Computed values

According to HSE06 hybrid DFT, Cu2ZnTiS4 [P-42m] has a computed lowest direct bandgap of 2.34 eV.
According to r2SCAN+U, Li3Mn2In3O8 [R3m] has a density of 5.47 g/cc and a signed distance to the hull of all other phases (positive above) of 27 meV/atom.
According to r2SCAN+rVV10, InKTe2 [I4/mcm, #140] has a compression modulus of 22 GPa.
At the r2SCAN meta-GGA level, CdTi3C2 MAX phase shows a density of 5.81 g/cc, an energy of cohesion of 5.84 eV atom⁻¹ and a D(E_F) of 0.34 per eV per atom.
At the DFT (PBE) level, MnRe2Cr2 [I4/mmm, #139] shows an E_form of 0.07 eV atom⁻¹.
According to r2SCAN+U, Co3NaO6 [C2/m, #12] has a computed lowest direct bandgap of 1.73 eV.
At the derived from G0W0 with the Bethe-Salpeter equation (from r2SCAN) level, AlLiS2 [Pna2_1, #33] shows a computed distance of the optical gap E_opt from 5.2 eV of 0.57 eV.
According to HSE06 hybrid DFT, FeRbF3 [I4/mcm, #140] has a computed bandgap of 4.16 eV.